DFT results

CoCl2 in C2/m by rVV10 → mean bond length between the Co site and its 6 nearest neighbours 2.454 Å